First-principles data

Task: estimate the r2SCAN result for Ni6ScSi4 in P-6m2.
Answer: Drude plasma frequency 3.09 eV, Fermi velocity vF (rms) 2.99 ×10⁵ m/s, resistivity–mean free path product (ρλ) 18.9 ×10⁻¹⁶ Ω m², minimum plasma frequency 2.87 eV, maximum plasma energy ħω_p 3.49 eV and electrical resistivity times electron mean free path (ρ·λ) for transport along the best axis 14.0 ×10⁻¹⁶ Ω m²